formula, space group, system, method, change in volume [%]
ordered Mg₀.₅Zn₀.₅O, "R3m, #160", at 4 GPa, PBEsol, -2.792